At the rev-vdW-DF2 level, the reaction Al(N(CH3)2)(Me-amd)* → Al(N(CH3)2)* + Me-amd* on Al-terminated NiAl(100) (Me-amd: N,N'-dimethylacetamidinate) shows a length of the breaking Al-N bond in the transition state of 3.20 Å, a TS imaginary mode frequency with a frozen slab (absolute value) of 84 cm⁻¹ and a ΔE_ZPE‡ for the forward reaction of -0.08 eV.
At the rev-vdW-DF2 level, the reaction Al(N(CH3)2)(iPr-amd)* → Al(N(CH3)2)* + iPr-amd* on Al/Cu-terminated θ-CuAl2(101) (iPr-amd: N,N'-diisopropylacetamidinate) (remark: the saddle has no imaginary mode on a rigid slab; the surface itself rearranges; the barrier may be too low, as DFT didn't follow the whole path; DFT didn't follow the whole path) shows a length of the breaking Al-N bond in the transition state of 2.88 Å, a net Bader charge on the adsorbate in the activated complex of -0.77 e and a ΔE_ZPE‡ for the forward reaction of -0.05 eV.